Calculated properties

According to r²SCAN+rVV10, the (20-1) surface of CaIn3Bi4 (C2/m) (ending in Bi over In) has a workfunction of 4.31 eV.

According to r²SCAN, the C14 HfAl₂(0001) surface (P6₃/mmc, hexagonal) (Hf-terminated, with Al beneath) has a workfunction of 3.60 eV.

At the r²SCAN level, the (001) surface of Y3CuAl3 (C2/m) (ending in Al over Y) shows a workfunction of 3.49 eV.

According to r²SCAN, the (10-11) surface of Ca4Ag3Bi (R-3m) (ending in Ca over Ag) has a workfunction of 2.98 eV.